Relaxed structures from a DFT study of S on N's site at the threading edge (a-type) dislocation in AlN (P63mc)

They can include metastable forms and reference structures, such as a clean host or a free molecule. Learned potentials proposed many of the starting structures, and made any amorphous part.

The defect in the dipole's cell (Al340N339S, charge +1), relaxed in r2SCAN:
680
Lattice="26.4386 0 -0.0002 1.6211 26.9622 -0.0001 0 0 9.9566" pbc="T T T"
Al 23.415 18.974 0.041
Al 2.835 19.516 -0.001
N 8.975 9.059 1.819
N 22.16 16.197 1.836
N 20.828 19.049 1.819
N 18.914 0.214 1.899
N 22.201 0.184 1.905
N 15.628 0.336 1.901
N 25.522 0.296 1.898
N 2.398 0.446 1.899
N 12.307 0.536 1.9
N 5.717 0.605 1.9
N 9.009 0.655 1.901
N 20.576 2.829 1.896
N 17.328 2.9 1.896
N 23.823 2.851 1.897
N 0.666 2.962 1.896
N 3.98 3.123 1.898
N 14.043 3.051 1.898
N 7.341 3.314 1.901
N 10.692 3.276 1.9
N 19.011 5.513 1.891
N 22.195 5.486 1.89
N 25.39 5.539 1.892
N 15.807 5.624 1.895
N 2.183 5.673 1.897
N 12.536 5.829 1.903
N 5.48 5.889 1.905
N 8.987 6.244 1.93
N 20.658 8.181 1.88
N 23.725 8.192 1.881
N 17.61 8.268 1.88
N 26.778 8.299 1.882
N 14.619 8.447 1.878
N 3.333 8.494 1.878
N 11.742 8.721 1.855
N 6.199 8.78 1.853
N 19.199 10.933 1.871
N 22.185 10.877 1.871
N 25.17 10.956 1.874
N 16.258 11.118 1.874
N 1.673 11.155 1.877
N 4.578 11.399 1.87
N 13.357 11.359 1.869
N 7.478 11.631 1.855
N 10.471 11.614 1.855
N 20.699 13.581 1.86
N 23.654 13.599 1.863
N 17.787 13.785 1.87
N 26.568 13.817 1.875
N 3.043 14.05 1.876
N 14.883 14.025 1.873
N 11.962 14.235 1.868
N 5.975 14.251 1.87
N 8.971 14.314 1.867
N 19.298 16.428 1.861
N 25.041 16.456 1.87
N 1.507 16.701 1.88
N 16.41 16.696 1.874
N 4.454 16.895 1.879
N 13.472 16.887 1.875
N 7.458 16.99 1.876
N 10.478 16.987 1.874
N 23.437 19.042 1.859
N 26.319 19.323 1.884
N 18.026 19.353 1.873
N 2.848 19.526 1.888
N 15.071 19.534 1.878
N 5.897 19.64 1.884
N 12.042 19.643 1.88
N 8.973 19.68 1.882
N 20.308 21.835 1.897
S 23.846 21.755 1.885
N 16.989 22.087 1.892
N 27.412 22.074 1.903
N 4.2 22.231 1.894
N 13.766 22.246 1.891
N 7.393 22.316 1.892
N 10.577 22.323 1.89
N 22.165 24.506 1.918
N 18.842 24.579 1.906
N 25.542 24.595 1.912
N 2.437 24.745 1.903
N 15.513 24.788 1.899
N 5.732 24.894 1.898
N 12.237 24.931 1.896
N 8.99 24.967 1.896
Al 18.934 2.022 2.476
Al 22.2 2.001 2.477
Al 15.657 2.144 2.475
Al 25.489 2.098 2.476
Al 2.356 2.243 2.477
Al 12.335 2.346 2.476
Al 5.689 2.412 2.476
Al 9.011 2.472 2.475
Al 20.595 4.631 2.476
Al 17.384 4.699 2.476
Al 23.803 4.653 2.477
Al 0.597 4.756 2.478
Al 14.136 4.848 2.478
Al 3.873 4.913 2.479
Al 7.245 5.113 2.494
Al 10.802 5.066 2.502
Al 19.104 7.31 2.478
Al 22.193 7.282 2.477
Al 25.286 7.335 2.479
Al 16.046 7.418 2.48
Al 1.913 7.463 2.482
Al 13.055 7.601 2.482
Al 4.9 7.652 2.483
Al 10.216 7.907 2.486
Al 7.705 7.953 2.493
Al 20.676 9.969 2.475
Al 23.699 9.98 2.476
Al 17.674 10.061 2.476
Al 26.7 10.092 2.478
Al 14.726 10.246 2.475
Al 3.21 10.29 2.477
Al 6.106 10.549 2.473
Al 11.828 10.503 2.47
Al 8.97 10.758 2.47
Al 19.191 12.711 2.473
Al 22.18 12.65 2.472
Al 25.166 12.735 2.475
Al 1.656 12.947 2.476
Al 16.264 12.913 2.472
Al 13.358 13.149 2.472
Al 4.569 13.181 2.475
Al 7.488 13.379 2.476
Al 10.449 13.365 2.475
Al 20.675 15.336 2.469
Al 23.662 15.356 2.469
Al 17.775 15.571 2.471
Al 26.562 15.601 2.478
Al 3.039 15.835 2.478
Al 14.881 15.818 2.473
Al 5.982 16.022 2.478
Al 11.949 16.009 2.475
Al 8.969 16.082 2.476
Al 22.154 17.916 2.453
Al 19.339 18.2 2.46
Al 24.936 18.233 2.476
Al 1.43 18.478 2.483
Al 16.485 18.49 2.474
Al 4.41 18.676 2.48
Al 13.524 18.672 2.475
Al 7.447 18.769 2.477
Al 10.498 18.767 2.475
Al 21.708 20.59 2.484
Al 26 21.024 2.528
Al 18.522 21.095 2.46
Al 2.661 21.302 2.472
Al 15.317 21.308 2.468
Al 5.826 21.422 2.475
Al 12.145 21.426 2.472
Al 8.987 21.464 2.474
Al 20.465 23.653 2.475
Al 17.116 23.875 2.472
Al 23.875 23.887 2.532
Al 27.268 23.869 2.477
Al 4.128 24.017 2.477
Al 13.838 24.036 2.473
Al 7.379 24.106 2.475
Al 10.604 24.114 2.474
Al 22.155 26.333 2.476
Al 18.867 26.397 2.475
Al 25.518 26.417 2.467
Al 2.398 26.543 2.476
Al 15.548 26.591 2.474
Al 5.711 26.691 2.476
Al 12.256 26.734 2.474
Al 8.993 26.769 2.475
N 10.249 7.822 4.341
N 7.676 7.853 4.342
N 8.968 10.728 4.327
N 20.664 15.314 4.343
N 23.674 15.338 4.346
N 22.141 17.869 4.312
N 19.337 18.172 4.334
N 18.941 2.027 4.387
N 22.202 2.013 4.387
N 25.487 2.121 4.384
N 15.658 2.163 4.388
N 2.355 2.27 4.386
N 5.691 2.437 4.391
N 12.33 2.369 4.391
N 9.009 2.494 4.391
N 20.598 4.64 4.38
N 17.39 4.707 4.381
N 23.802 4.665 4.38
N 0.592 4.773 4.381
N 3.865 4.934 4.386
N 14.14 4.864 4.386
N 7.251 5.138 4.393
N 10.779 5.102 4.392
N 19.109 7.307 4.37
N 22.194 7.283 4.37
N 25.281 7.335 4.37
N 16.06 7.406 4.368
N 1.896 7.455 4.368
N 4.865 7.625 4.362
N 13.085 7.574 4.362
N 17.668 10.045 4.363
N 20.674 9.961 4.363
N 23.701 9.973 4.364
N 26.705 10.079 4.365
N 14.72 10.224 4.363
N 3.212 10.272 4.365
N 6.108 10.52 4.352
N 11.823 10.474 4.353
N 22.181 12.64 4.356
N 19.179 12.694 4.356
N 25.179 12.722 4.36
N 1.666 12.934 4.366
N 16.248 12.89 4.361
N 13.343 13.126 4.361
N 4.579 13.164 4.362
N 10.439 13.345 4.351
N 7.493 13.36 4.351
N 17.761 15.548 4.356
N 26.564 15.599 4.367
N 3.041 15.826 4.369
N 14.869 15.799 4.363
N 5.986 16.011 4.364
N 11.94 15.995 4.361
N 8.966 16.072 4.361
N 24.932 18.25 4.362
N 1.402 18.493 4.376
N 16.492 18.473 4.365
N 4.399 18.674 4.375
N 13.526 18.663 4.369
N 7.444 18.768 4.372
N 10.497 18.764 4.37
N 21.763 20.607 4.411
N 18.558 21.1 4.394
N 25.858 21.127 4.433
N 2.631 21.314 4.386
N 15.334 21.315 4.385
N 5.817 21.432 4.383
N 12.152 21.434 4.38
N 8.986 21.473 4.38
N 20.484 23.655 4.4
N 23.927 23.721 4.442
N 17.124 23.893 4.39
N 27.27 23.89 4.393
N 4.124 24.037 4.39
N 7.377 24.124 4.385
N 10.605 24.131 4.384
N 13.841 24.054 4.386
N 22.182 26.308 4.395
N 18.873 26.41 4.393
N 25.513 26.429 4.381
N 2.396 26.572 4.389
N 15.547 26.614 4.389
N 5.711 26.717 4.389
N 8.993 26.79 4.388
N 12.254 26.756 4.388
Al 12.545 5.837 4.939
Al 5.465 5.9 4.937
Al 8.977 6.303 4.861
Al 8.973 9 4.94
Al 18.918 0.229 4.967
Al 22.206 0.219 4.967
Al 25.531 0.341 4.968
Al 15.621 0.364 4.964
Al 2.407 0.484 4.967
Al 5.721 0.632 4.963
Al 12.301 0.562 4.962
Al 9.009 0.677 4.961
Al 17.328 2.92 4.963
Al 20.576 2.853 4.964
Al 23.825 2.881 4.963
Al 0.669 2.995 4.963
Al 14.04 3.077 4.959
Al 3.982 3.154 4.96
Al 7.341 3.34 4.954
Al 10.689 3.306 4.953
Al 19.014 5.526 4.96
Al 22.195 5.501 4.961
Al 15.816 5.633 4.956
Al 25.387 5.556 4.96
Al 2.173 5.688 4.955
Al 20.658 8.18 4.963
Al 23.725 8.192 4.963
Al 17.611 8.261 4.963
Al 26.776 8.295 4.964
Al 14.624 8.43 4.963
Al 3.326 8.48 4.964
Al 6.203 8.742 4.955
Al 11.739 8.687 4.954
Al 19.191 10.919 4.964
Al 22.185 10.867 4.964
Al 25.177 10.944 4.965
Al 1.682 11.138 4.965
Al 16.246 11.097 4.962
Al 13.343 11.333 4.96
Al 4.59 11.375 4.963
Al 7.488 11.601 4.96
Al 10.457 11.583 4.958
Al 20.689 13.561 4.963
Al 23.662 13.581 4.964
Al 17.769 13.76 4.961
Al 26.578 13.8 4.966
Al 3.057 14.028 4.967
Al 14.864 13.999 4.961
Al 5.988 14.229 4.965
Al 11.946 14.212 4.962
Al 8.97 14.296 4.962
Al 22.161 16.17 4.957
Al 19.286 16.395 4.957
Al 25.029 16.446 4.966
Al 1.51 16.687 4.973
Al 16.397 16.669 4.963
Al 4.463 16.878 4.971
Al 13.462 16.868 4.966
Al 7.461 16.978 4.967
Al 10.475 16.975 4.966
Al 20.845 18.978 4.969
Al 23.372 19.022 4.973
Al 18.046 19.321 4.967
Al 26.284 19.314 5
Al 2.842 19.516 4.979
Al 15.08 19.519 4.97
Al 5.897 19.636 4.972
Al 12.045 19.638 4.968
Al 8.974 19.678 4.968
Al 20.319 21.83 4.975
Al 16.995 22.096 4.97
Al 27.455 22.113 4.996
Al 4.206 22.245 4.975
Al 7.397 22.328 4.969
Al 10.579 22.334 4.967
Al 13.768 22.257 4.967
Al 22.156 24.493 4.981
Al 18.832 24.601 4.967
Al 25.604 24.664 4.984
Al 2.46 24.788 4.974
Al 15.507 24.812 4.966
Al 5.741 24.921 4.969
Al 8.994 24.987 4.966
Al 12.236 24.951 4.965
Al 24.323 22.029 5.139
N 11.742 8.72 6.834
N 6.198 8.781 6.831
N 8.975 9.059 6.797
N 19.2 10.934 6.85
N 22.185 10.879 6.849
N 4.577 11.401 6.848
N 13.357 11.358 6.848
N 7.478 11.631 6.833
N 10.471 11.614 6.834
N 20.7 13.584 6.839
N 23.654 13.605 6.841
N 17.786 13.783 6.848
N 11.962 14.235 6.847
N 5.973 14.252 6.849
N 8.971 14.314 6.845
N 22.166 16.206 6.814
N 19.294 16.421 6.838
N 25.019 16.495 6.849
N 20.816 19.024 6.834
N 23.397 19.176 6.82
N 18.927 0.199 6.88
N 22.207 0.181 6.882
N 15.632 0.332 6.879
N 25.523 0.302 6.88
N 2.4 0.45 6.878
N 12.308 0.535 6.878
N 5.718 0.606 6.878
N 9.01 0.655 6.879
N 20.577 2.828 6.874
N 17.331 2.895 6.874
N 23.822 2.852 6.875
N 0.666 2.964 6.875
N 14.044 3.05 6.876
N 3.981 3.124 6.876
N 7.341 3.314 6.879
N 10.693 3.275 6.878
N 19.012 5.513 6.869
N 22.195 5.486 6.868
N 25.39 5.54 6.87
N 15.808 5.622 6.873
N 2.183 5.674 6.875
N 12.537 5.828 6.881
N 5.48 5.89 6.883
N 8.987 6.244 6.908
N 20.658 8.182 6.858
N 23.725 8.193 6.859
N 17.61 8.268 6.858
N 26.778 8.301 6.86
N 14.619 8.446 6.856
N 3.333 8.496 6.856
N 25.169 10.96 6.852
N 16.258 11.117 6.852
N 1.671 11.16 6.855
N 26.561 13.831 6.854
N 14.883 14.024 6.852
N 3.04 14.054 6.855
N 1.5 16.716 6.859
N 16.409 16.695 6.853
N 4.451 16.897 6.858
N 13.471 16.887 6.853
N 7.456 16.99 6.854
N 10.478 16.987 6.853
N 18.027 19.347 6.851
N 26.303 19.357 6.862
N 2.843 19.53 6.867
N 15.071 19.533 6.857
N 5.894 19.64 6.863
N 12.042 19.643 6.859
N 8.972 19.68 6.861
N 20.354 21.816 6.892
N 17.003 22.08 6.879
N 27.436 22.091 6.885
N 4.2 22.23 6.876
N 13.769 22.245 6.871
N 7.393 22.316 6.871
N 10.577 22.323 6.869
N 22.183 24.465 6.882
N 18.851 24.568 6.885
N 25.583 24.62 6.88
N 2.447 24.753 6.882
N 15.517 24.785 6.878
N 5.734 24.895 6.877
N 12.239 24.931 6.875
N 8.991 24.967 6.875
N 24.207 21.95 6.982
Al 21.849 20.54 7.34
Al 11.828 10.502 7.449
Al 8.97 10.759 7.448
Al 20.677 15.34 7.446
Al 23.662 15.363 7.449
Al 17.774 15.567 7.448
Al 22.158 17.924 7.419
Al 19.332 18.188 7.447
Al 24.91 18.292 7.439
Al 18.556 21.083 7.431
Al 25.905 21.106 7.438
Al 15.324 21.306 7.446
Al 20.485 23.637 7.445
Al 23.924 23.766 7.415
Al 17.123 23.871 7.45
Al 18.939 2.013 7.453
Al 22.2 1.997 7.455
Al 15.659 2.141 7.453
Al 25.489 2.099 7.457
Al 2.357 2.245 7.456
Al 12.336 2.345 7.454
Al 5.69 2.412 7.455
Al 9.011 2.472 7.454
Al 20.596 4.63 7.455
Al 17.386 4.696 7.454
Al 23.803 4.653 7.455
Al 0.597 4.757 7.457
Al 14.136 4.847 7.457
Al 3.873 4.914 7.458
Al 7.245 5.113 7.473
Al 10.803 5.066 7.481
Al 19.104 7.31 7.456
Al 22.193 7.282 7.456
Al 25.286 7.336 7.457
Al 16.046 7.417 7.458
Al 1.913 7.464 7.46
Al 13.055 7.6 7.46
Al 4.9 7.653 7.461
Al 10.215 7.907 7.464
Al 7.704 7.954 7.471
Al 20.676 9.97 7.454
Al 23.699 9.982 7.455
Al 17.674 10.061 7.455
Al 26.699 10.094 7.457
Al 14.726 10.246 7.453
Al 3.208 10.292 7.455
Al 6.105 10.55 7.451
Al 19.192 12.712 7.451
Al 22.181 12.652 7.45
Al 25.165 12.74 7.454
Al 16.263 12.911 7.451
Al 1.651 12.955 7.454
Al 13.358 13.149 7.45
Al 4.567 13.184 7.454
Al 7.487 13.38 7.454
Al 10.448 13.365 7.453
Al 26.549 15.622 7.453
Al 3.032 15.842 7.457
Al 14.881 15.818 7.451
Al 5.98 16.023 7.456
Al 11.949 16.009 7.454
Al 8.968 16.082 7.455
Al 1.411 18.499 7.465
Al 16.486 18.49 7.452
Al 4.404 18.678 7.458
Al 13.524 18.672 7.453
Al 7.445 18.769 7.455
Al 10.498 18.767 7.454
Al 2.651 21.304 7.464
Al 5.825 21.422 7.455
Al 12.147 21.426 7.451
Al 8.987 21.463 7.453
Al 27.279 23.876 7.464
Al 4.13 24.018 7.457
Al 13.84 24.035 7.452
Al 7.379 24.106 7.454
Al 10.605 24.114 7.453
Al 22.176 26.302 7.453
Al 18.874 26.389 7.451
Al 25.518 26.411 7.464
Al 2.4 26.547 7.458
Al 15.55 26.588 7.452
Al 5.712 26.692 7.455
Al 12.257 26.734 7.452
Al 8.993 26.769 7.453
N 19.11 7.307 9.348
N 22.194 7.282 9.348
N 25.281 7.334 9.348
N 16.06 7.407 9.346
N 1.896 7.454 9.346
N 4.865 7.625 9.34
N 13.085 7.575 9.34
N 10.249 7.822 9.32
N 7.676 7.852 9.32
N 17.669 10.046 9.341
N 20.674 9.961 9.341
N 23.701 9.973 9.342
N 26.705 10.079 9.343
N 14.721 10.225 9.341
N 3.212 10.271 9.343
N 6.108 10.52 9.33
N 11.823 10.474 9.332
N 8.968 10.728 9.305
N 22.182 12.64 9.334
N 19.18 12.696 9.335
N 25.179 12.721 9.338
N 1.667 12.932 9.343
N 16.249 12.892 9.34
N 13.344 13.127 9.339
N 4.58 13.164 9.34
N 10.439 13.345 9.329
N 7.493 13.361 9.329
N 20.669 15.319 9.32
N 23.674 15.337 9.325
N 17.767 15.553 9.335
N 26.568 15.592 9.339
N 3.041 15.827 9.347
N 14.872 15.8 9.342
N 5.985 16.012 9.342
N 11.941 15.995 9.34
N 8.966 16.072 9.339
N 22.162 17.88 9.276
N 19.36 18.181 9.322
N 24.943 18.228 9.32
N 16.505 18.476 9.344
N 13.531 18.664 9.348
N 10.499 18.764 9.348
N 22.077 20.72 9.295
N 25.79 21.101 9.342
N 23.87 23.714 9.324
N 18.94 2.03 9.364
N 22.203 2.01 9.365
N 25.483 2.111 9.365
N 15.658 2.164 9.365
N 2.353 2.267 9.365
N 5.69 2.436 9.369
N 12.33 2.369 9.369
N 9.009 2.494 9.369
N 20.598 4.64 9.358
N 17.39 4.708 9.359
N 23.802 4.663 9.358
N 0.59 4.77 9.359
N 3.864 4.932 9.364
N 14.14 4.864 9.364
N 7.25 5.138 9.372
N 10.779 5.102 9.37
N 1.397 18.494 9.357
N 4.396 18.675 9.354
N 7.443 18.768 9.35
N 18.604 21.096 9.368
N 2.604 21.314 9.376
N 15.344 21.313 9.363
N 5.81 21.432 9.362
N 12.154 21.433 9.358
N 8.985 21.473 9.358
Al 23.942 21.833 9.424
N 20.491 23.672 9.377
N 17.13 23.893 9.368
N 27.245 23.878 9.381
N 4.116 24.035 9.369
N 7.375 24.123 9.364
N 10.605 24.13 9.362
N 13.843 24.053 9.364
N 22.179 26.314 9.372
N 18.872 26.414 9.369
N 25.5 26.399 9.378
N 2.391 26.563 9.369
N 15.548 26.613 9.367
N 5.709 26.715 9.368
N 8.992 26.79 9.366
N 12.254 26.755 9.366
Al 8.977 6.303 9.839
Al 18.917 0.232 9.94
Al 22.203 0.215 9.943
Al 25.52 0.322 9.943
Al 15.621 0.366 9.941
Al 2.403 0.479 9.944
Al 5.72 0.631 9.941
Al 12.301 0.562 9.94
Al 9.009 0.677 9.939
Al 17.327 2.921 9.94
Al 20.576 2.853 9.941
Al 23.824 2.878 9.941
Al 0.666 2.99 9.941
Al 14.039 3.077 9.937
Al 3.98 3.151 9.938
Al 7.341 3.339 9.932
Al 10.689 3.306 9.931
Al 19.014 5.525 9.938
Al 22.196 5.5 9.939
Al 15.816 5.634 9.934
Al 25.387 5.555 9.938
Al 2.172 5.686 9.934
Al 12.545 5.837 9.917
Al 5.464 5.899 9.915
Al 20.658 8.18 9.941
Al 23.725 8.192 9.941
Al 17.611 8.262 9.941
Al 26.776 8.294 9.942
Al 14.624 8.431 9.941
Al 3.326 8.479 9.942
Al 6.203 8.742 9.933
Al 11.739 8.687 9.932
Al 8.973 9 9.918
Al 19.191 10.92 9.942
Al 22.185 10.867 9.942
Al 25.177 10.943 9.943
Al 1.683 11.136 9.942
Al 16.247 11.098 9.94
Al 13.344 11.334 9.938
Al 4.59 11.375 9.941
Al 7.488 11.601 9.938
Al 10.457 11.583 9.937
Al 20.691 13.564 9.941
Al 23.662 13.58 9.943
Al 17.771 13.762 9.939
Al 26.58 13.797 9.942
Al 3.057 14.028 9.944
Al 14.865 14 9.94
Al 5.988 14.23 9.943
Al 11.947 14.212 9.941
Al 8.97 14.296 9.94
Al 22.165 16.175 9.937
Al 19.293 16.398 9.939
Al 25.038 16.434 9.942
Al 1.509 16.687 9.948
Al 16.4 16.671 9.941
Al 4.462 16.879 9.948
Al 13.463 16.868 9.944
Al 7.461 16.979 9.945
Al 10.475 16.975 9.944
Al 20.883 18.989 9.921
Al 18.061 19.322 9.949
Al 26.269 19.329 9.948
Al 15.087 19.518 9.948
Al 5.894 19.636 9.95
Al 12.047 19.637 9.946
Al 8.974 19.678 9.947
Al 20.337 21.872 9.942
Al 17.005 22.097 9.943
Al 27.372 22.087 9.945
Al 4.191 22.242 9.95
Al 7.394 22.327 9.946
Al 10.58 22.333 9.945
Al 13.772 22.256 9.944
Al 22.176 24.499 9.941
Al 18.831 24.609 9.945
Al 25.534 24.593 9.943
Al 15.508 24.811 9.943
Al 5.736 24.918 9.947
Al 8.993 24.986 9.944
Al 12.236 24.95 9.943
Al 2.443 24.774 9.951
